Sn3GeSb4 [P-3m1] by PET-OMAD-S (machine-learned potential) (remark: doubtful: the cell and its end members may not have kept one structure) -> ΔH_mix relative to GeSb (P63/mmc) and SnSb (P63/mmc) 5.809 meV atom⁻¹